First-principles data

| Formula | Symmetry | System | Method | Remark | Hole effective mass (harmonic mean over directions) [m₀] |
|---|---|---|---|---|---|
| ordered Ge0.25Si0.75 | Cm, #8 | - | LDA | - | 0.179 |
| ordered Hg0.5Zn0.5S0.875Se0.125 | P3m1, #156 | - | r2SCAN+D3(BJ) | - | 0.328 |
| Sr2Pb2ZrSnTi2O12 | I4mm | -3% biaxial strain in the (110) plane | PBEsol | doubtful | 1.439 |
| ordered ZnSn0.5Si0.5O3 | R3, #146 | - | PBE+U | - | 2.157 |
| ordered WSe1.5S0.5 | - | nanosheet, +4.8% biaxial strain in its plane | PBEsol | - | 1.376 |
| hafnium silicate | P2, #3 | - | PBEsol | doubtful | 2.232 |
| NbVO5 | Cm, #8 | -1.2% biaxial strain in the (001) plane | PBE | doubtful | 2.282 |
| GeSi3O8 | C2/m | - | PBE | - | 1.281 |